{"compound": "Pd4BaB", "space_group": "Pnma, no. 62", "system": "neutral Ba-site vacancy, supercell size: 24 atoms", "method": "DFT (r2SCAN)", "average outward relaxation of the first-neighbor shell around the defect [angstrom]": -0.037, "max. displacement of host atoms [angstrom]": 0.261}
{"compound": "α-HgS", "expt.": "a = 4.14, c = 9.49 Å (cinnabar)", "method": "r2SCAN+D3(BJ)", "remark": "doubtful: two programs disagree under rev-vdW-DF2", "a-axis length [angstrom]": 4.185}